Computed values

| Compound | Case | Theory | Remark | Result |
|---|---|---|---|---|
| diamond cubic Si | carbon on a lattice site adjacent to tin on a lattice site (CSi–SnSi), charge 0, C3v symmetry, local vibrational mode: the 2nd highest of 2 | PBEsol at r2SCAN's lattice | - | ω_harm (64-site cell, 1 k-point) 550 1/cm |
| amorphous SiO2 with 4.1 OH per nm² | band of the antisymmetric C-H stretch of CH3 bonded to O (4 modes per cell) at the reacting site after the step O-H* + Si(nPr)(OMe)3 → O-Si(nPr)(OMe)2* + MeOH, 1.5 nm² cell | r2SCAN+rVV10 | such values missed their lab check in r2SCAN+rVV10; one small patch, and a learned potential made the glass; the product may have lower forms | ω_harm (intensity-weighted mean) 3095 1/cm; anharmonic vibrational frequency in the Morse approximation 2966 1/cm; harmonic frequency with H replaced by D 2297 1/cm |